Computed values

Formula, Space group, System, Theory, Remark, Result
Mn4Ni5, I4/mmm, -3% biaxial strain in the (001) plane, MEAM (force field), not the ground state, "energy relative to the unstrained cell 13.57 meV/atom; mean in-plane stress, positive in tension -6.587 GPa"
Ag₈Ni, I4/mmm, "(001)-plane biaxial strain: +3%, cell clamped out of plane", HSE12, -, "energy relative to the unstrained cell 16.37 meV/atom; mean in-plane stress, positive in tension 4.744 GPa"
CuAuSn, I4/mmm, +2% equibiaxial strain in (001), r²SCAN, doubtful, energy relative to the unstrained cell 3.865 meV/atom
L1₂-ordered Pt₃Ag, -, +0.5% uniaxial strain parallel to [110], PET-OMAD-S (machine-learned potential), -, "energy relative to the unstrained cell 0.209 meV/atom; uniaxial stress, positive in tension 0.866 GPa"
AlB₄N₅, I4̄, -1.5% uniaxial strain parallel to [001], PET-MAD-S 1.6 (machine-learned potential), -, "energy relative to the unstrained cell 2.409 meV/atom; uniaxial stress, positive in tension -7.800 GPa"
Y₂Zr₂Rh₃, R3̄m, -1% equibiaxial strain in (0001), PET-OMat-S (machine-learned potential), -, "energy relative to the unstrained cell 1.904 meV/atom; mean in-plane stress, positive in tension -1.412 GPa"
La₄NiPt₃Sn₂, Cm, +1% equibiaxial strain in (010), SevenNet-l3i5 (machine-learned potential), doubtful: it relaxed to a cell whose proportions differ from the given one's by over 8%, "energy relative to the unstrained cell 1.267 meV/atom; mean in-plane stress, positive in tension 0.835 GPa"
Cs4Tl4Te4SeS, P-1, -0.75% biaxial strain in the (001) plane, GGA-PBEsol, -, "energy relative to the unstrained cell 0.317 meV/atom; mean in-plane stress, positive in tension -0.159 GPa"
OsGaO₄, P2₁/c, +1% equibiaxial strain in (100), PET-MAD-S 1.6 (machine-learned potential), -, "energy relative to the unstrained cell 2.862 meV/atom; mean in-plane stress, positive in tension 4.264 GPa"
Fe4Ir, I4/m, +1.2% biaxial strain in the (100) plane, GGA-PBEsol, doubtful, energy relative to the unstrained cell 3.158 meV/atom
ZrMo₃S₈, Imm2, -1% equibiaxial strain in (010), r²SCAN+D3(BJ), -, "energy relative to the unstrained cell 3.202 meV/atom; mean in-plane stress, positive in tension -2.628 GPa"
ordered Ga₀.₇₅Al₀.₂₅Te₀.₂₅Se₀.₇₅, P3m1, "(0001)-plane biaxial strain: +1.5%, cell clamped out of plane", CHGNet 0.3.0+D3(BJ) (machine-learned potential), -, "energy relative to the unstrained cell 3.491 meV/atom; mean in-plane stress, positive in tension 1.248 GPa"
CaRh₃Ge₂, P6/mmm, -1% uniaxial strain parallel to [0001], HSE06, -, "energy relative to the unstrained cell 1.204 meV/atom; uniaxial stress, positive in tension -2.110 GPa"
Ag₂WBr₆, R3̄, -0.75% equibiaxial strain in (0001), r²SCAN+rVV10, -, "energy relative to the unstrained cell 0.544 meV/atom; mean in-plane stress, positive in tension -0.371 GPa"
rhombohedral Cr2Se3, R-3, -2% biaxial strain in the (0001) plane, SevenNet-l3i5 (machine-learned potential), -, "energy relative to the unstrained cell 5.374 meV/atom; mean in-plane stress, positive in tension -2.112 GPa"
Ta₂O₅ (ditantalum pentoxide), Cmmm, +3.6% [001]/[100] shear strain, MACE-MPA-0 (machine-learned potential), -, energy relative to the unstrained cell 3.958 meV/atom; shear stress 2.476 GPa
Sn3S3Se2Te, P3m1, -0.8% biaxial strain in the (0001) plane, r²SCAN+D3(BJ), -, "energy relative to the unstrained cell 1.466 meV/atom; mean in-plane stress, positive in tension -1.110 GPa"
ordered In₀.₈Ga₀.₂As₀.₂Sb₀.₈, Imm2, "(001)-plane biaxial strain: +1.6%, cell clamped out of plane", r²SCAN, doubtful, energy relative to the unstrained cell 5.162 meV/atom
Co₆HfZr₂Si₆, C2/m, +1.8% [010]/[001] shear strain, CHGNet 0.3.0 (machine-learned potential), -, energy relative to the unstrained cell 0.876 meV/atom; shear stress 1.113 GPa
Hf₂SnS₄Se₂, P3m1, -0.75% equibiaxial strain in (0001), LDA, -, "energy relative to the unstrained cell 1.386 meV/atom; mean in-plane stress, positive in tension -1.283 GPa"
hexagonal lanthanum sesquioxide, -, "(112̄0)-plane biaxial strain: +2%, cell clamped out of plane", PET-OMat-S (machine-learned potential), -, "energy relative to the unstrained cell 9.579 meV/atom; mean in-plane stress, positive in tension 4.392 GPa"
Co4Ag3, R-3m, -1.5% uniaxial strain along [11-20], EAM (force field), -, "energy relative to the unstrained cell 1.457 meV/atom; uniaxial stress, positive in tension -2.285 GPa"
Zn2PN3, Cmc21, -1% biaxial strain in the (001) plane, PET-OMAD-S (machine-learned potential), -, "energy relative to the unstrained cell 2.527 meV/atom; mean in-plane stress, positive in tension -3.971 GPa"
BaYAgSe₃, Cmcm, +2% equibiaxial strain in (001), MACE-MPA-0 (machine-learned potential), -, "energy relative to the unstrained cell 6.157 meV/atom; mean in-plane stress, positive in tension 1.727 GPa"
PdCu₂Al₃, P4/mmm, "(001)-plane biaxial strain: +1.6%, cell clamped out of plane", EAM (force field), doubtful: it relaxed to a cell whose proportions differ from the given one's by over 8%, "energy relative to the unstrained cell 4.642 meV/atom; mean in-plane stress, positive in tension 3.024 GPa"
AuCu2GaS4, I-42m, +2% biaxial strain in the (001) plane, PET-OMat-S (machine-learned potential), -, "energy relative to the unstrained cell 2.904 meV/atom; mean in-plane stress, positive in tension 1.207 GPa"
Zr3InN, Pm-3m, "-3% uniaxial strain along [001], other dimensions held", PET-OMat-S (machine-learned potential), -, "energy relative to the unstrained cell 9.669 meV/atom; uniaxial stress, positive in tension -5.994 GPa"
C₆H₈N₁₀O₁₀, P1̄, -0.8% equibiaxial strain in (010), rVV10, -, "energy relative to the unstrained cell 0.149 meV/atom; mean in-plane stress, positive in tension -0.349 GPa"
HfGeN₂O, Cc, -1.5% equibiaxial strain in (001), PET-MAD-S 1.6+D3(BJ) (machine-learned potential), -, "energy relative to the unstrained cell 3.286 meV/atom; mean in-plane stress, positive in tension -1.920 GPa"
BaSnF₆ (barium hexafluorostannate), Fm3̄m, -0.8% equibiaxial strain in (111), PET-MAD-S 1.6+D3(BJ) (machine-learned potential), -, "energy relative to the unstrained cell 0.056 meV/atom; mean in-plane stress, positive in tension -0.081 GPa"
C40 chromium disilicide, P6₂22, -1% uniaxial strain parallel to [0001], r²SCAN, -, "energy relative to the unstrained cell 1.528 meV/atom; uniaxial stress, positive in tension -4.247 GPa"
TlSe-type InGaSe2, I4/mcm, +2.4% uniaxial strain along [110], GGA-PBEsol, -, "energy relative to the unstrained cell 1.592 meV/atom; uniaxial stress, positive in tension 0.856 GPa"